* amorphous SiO$_2$ film surface with an areal OH density of 4.1/nm², MoO2Br2 adsorbed, slab cell with a surface area of 1.45 nm²: transition-state theory on ωB97M-V//r2SCAN+rVV10 (remark: not checked against measurements; one patch of a glass that a learned potential made; the slab has a lower form) Arrhenius desorption activation energy of the intact molecule at 250 °C 0.75 eV, log10 k$_{des}$ (k$_{des}$ in s⁻¹) for desorption of the intact molecule at 150 °C 8.8, log10 k$_{des}$ (k$_{des}$ in s⁻¹) for desorption of the intact molecule at 250 °C 10.6, log10 k$_{des}$ (k$_{des}$ in s⁻¹) for desorption of the intact molecule at 350 °C 11.7, log10 k$_{des}$ (k$_{des}$ in s⁻¹) for desorption of the intact molecule at 450 °C 12.5
* tetragonal P42/nmc Hf$_{0.5}$Zr$_{0.5}$O$_2$ with N occupying 6.25% of anion sites and compensating V_O on 3.12% of O sites, zero pressure, one Hf$_{16}$Zr$_{16}$O$_{58}$N$_4$ SQS: GGA-PBEsol (remark: not checked against measurements; the tetragonal cell is distorted, and is tetragonal only on average; the cell is held, and may deform if free) mean electronic dielectric constant 5.59
* silicon dangling bond with two Si neighbors and one O neighbor, near the interface between Si(001) and SiO$_2$, 1.2 Å into the Si from interface 1, total charge 0, reaction: Si• + HCl → Si-Cl + H: LC-ωPBE (remark: one path at one site in one model; the released atom ends up bonded, not free; an end point may not be fully relaxed; the path dips below its end; not checked against measurements) final-state energy on the reaction path, measured from the unreacted neutral dangling bond and isolated HCl -0.30 eV
* reactant complex of the gas-phase abstraction Ni(tmeda)Cl2 + CH3 → Ni(CH3N(CH2)CH2CH2N(CH3)CH3)Cl2 + CH4, doublet; tmeda: tetramethylethylenediamine: ωB97M-V//ωB97X-D3(BJ) (remark: not checked against measurements; spin-contaminated) H(298 K) − ΣH(free reactants, 298 K) -54.2 kJ mol⁻¹